crystal	space group	method	shear modulus [GPa]	modulus of elasticity in tension [GPa]
KLa2Te3	P63/mmc	r2SCAN+rVV10	19	48
Co5Ni3Pt7	Cmmm	r²SCAN	96	251
Ga6Sc	P4/nbm, tetragonal	r²SCAN	44	111
thortveitite-type As2Mg2O7	C2/m, monoclinic	r²SCAN	56	146
Mg7N18Ti10	C2, monoclinic	r²SCAN	146	353
Zr2CO	P63/mmc	r²SCAN	126	315
Ba3O12Sc2W2	Pn-3m, cubic	r²SCAN	99	247
ScTe2	P-3m1, trigonal	r2SCAN+D4	5	15
WNiPt	Pmmn	r²SCAN	120	315
Co4Fe3Si	Im-3m, cubic	r²SCAN	120	302
CaHf2O6Sr	R3, rhombohedral	r2SCAN+rVV10	88	224
GaRbS5Zn3	C2/c, monoclinic	r²SCAN	24	61
HfPd6Ta	P6_3/mmc, hexagonal	r²SCAN	92	240
GaAl2Sb3	I-4m2	r²SCAN	33	83
B3ReSc2	Cmcm, orthorhombic	r²SCAN	140	333
ThHf2O6	C2/m	r²SCAN	64	167